Calculations on a surface Al atom (bonded to 4 N; 1.7 Å below the surface's top heavy atom; one of 6 alike) of AlN(10-10), with one NH2 on each top Al and one H on each top N with r²SCAN+rVV10 yield a smallest bonded Al–N distance of 1.83 Å and a d$_{max}$(Al–N) of 1.90 Å. Calculations on an Al atom (bonded to 3 N, and to 2 Ru and Al of the surface) of intact adsorbed Al(NMe2)3 on bare RuAl(110) (coverage 1.00 per nm²) with r²SCAN+rVV10 yield a smallest bonded Al–N distance of 1.90 Å, a d$_{max}$(Al–N) of 1.92 Å, an Al–Ru bond length to the surface of 2.64 Å, a bond distance r(Al–Al) to the surface of 2.73 Å and a height h above the top non-H atom of the adsorbate-free slab of 2.2 Å.